DFT results

| Formula | Case | Functional | Remark | Mean density of states in a window of roughly ±0.2 eV centred on EF [states/eV per atom] |
|---|---|---|---|---|
| hexagonal zirconium ruthenium phosphide | biaxial ε∥ = +0.5%, (11-20) plane | PBEsol | doubtful: the average over energy may be far from the value at the Fermi level itself, and can even change the other way | 0.636 |